Computed values

formula & symmetry & method & theoretical largest energy gap near the Fermi level [eV] & theoretical E_gap (HOMO-LUMO) [eV] \\
\hline
Ga2Al4P3As3 & No. 8 & DD-r2SCANH & 2.211 & 2.211 \\